Computed values

In5P2As3 [I-4m2, #119] / GFN1-xTB (tight binding) / lowest optical phonon at the zone centre (negative if imaginary): 13.00 cm⁻¹
CdHgS2 [R3m, #160], at 1.5 gigapascals / PBEsol / lowest optical phonon at the zone centre (negative if imaginary): 20.90 cm⁻¹